Calculated properties

intermetallic Hf₃Pt₂Al₄ (space group C2/m) / r2SCAN meta-GGA / N(E_F) 0.48 per eV per atom
intermetallic Sr₂CuGa₃ (space group Fmmm) / r2SCAN meta-GGA / N(E_F) 0.40 per eV per atom
intermetallic Yb₂Ga (space group Pnma) / r2SCAN meta-GGA / N(E_F) 1.62 per eV per atom
intermetallic Sc₂IrCu (space group P4/mmm) / r2SCAN meta-GGA / N(E_F) 0.48 per eV per atom
Sc4RuPd2In (space group R-3m) / r2SCAN meta-GGA / N(E_F) 0.60 per eV per atom
intermetallic ScPd₂Au (space group P4/mmm) / r2SCAN meta-GGA / N(E_F) 0.19 per eV per atom
intermetallic BaNi₂Ga₂ (space group P2₁/c) / r2SCAN meta-GGA / N(E_F) 0.50 per eV per atom
barium gallium silicide (Ba₆GaSi₂) (space group Immm) / r2SCAN meta-GGA / N(E_F) 0.26 per eV per atom